Computed values

crystal & symmetry & system & method & theoretical electronic band gap [eV] \\
\hline
Mg2AsP7 & P1 & -3% uniaxial strain along [001] & LDA & 0.2 \\
Zr8Ir5RhPd2 & Cm & - & HSE06 & 0.0 \\